Compound & Space group & Case & Method & Remark & Formation energy E$_{f}$ [eV] \\
\hline
Al$_{3}$Au$_{4}$La$_{2}$Si & P-4m2, tetragonal & neutral vacant Au site (site 1 of 3), 30 atoms per supercell, pure elements as reference & r2SCAN+rVV10+SOC & doubtful: it includes the strain energy of another functional's geometry & 1.97 \\
Mo$_{3}$WP$_{6}$As$_{2}$ & Cm, monoclinic & neutral Mo antisite on the P site (site 3 of 6), 36 atoms per supercell, pure elements as reference & r2SCAN+SOC & doubtful: it includes the strain energy of another functional's geometry & 2.74 \\
Au5Ag & P4/mmm & neutral N interstitial, 24-atom cell, Ag-rich & PBEsol & - & 3.93 \\
WSe$_{2}$ & P-6m2, hexagonal & neutral vacant W site (site 1 of 3), 36-site supercell, μ_Se at the Se-rich limit & r2SCAN+rVV10 & doubtful & 3.21 \\
ScInAlN3 & P3m1 & neutral Al vacancy (site 1 of 2), 36-atom cell, from the pure elements & SevenNet-0 (machine-learned potential) & - & 7.31 \\
WNb$_{2}$Si$_{3}$C$_{6}$ & P3m1, trigonal & neutral Nb antisite on the W site, 48 atoms per supercell, pure elements as reference & SG4 & doubtful: it includes the strain energy of another functional's geometry & -1.10 \\
Sc$_{3}$O & P6$_{3}$/mcm, hexagonal & neutral C interstitial, 24-site supercell, μ_Sc at the Sc-rich limit & PET-MAD-S 1.6 (machine-learned potential) & - & -1.79 \\
AlZn$_{7}$Ca$_{2}$ & P-4m2, tetragonal & neutral vacant Zn site (site 3 of 5), 30 atoms per supercell, pure elements as reference & LDA & doubtful: it includes the strain energy of another functional's geometry & 1.46 \\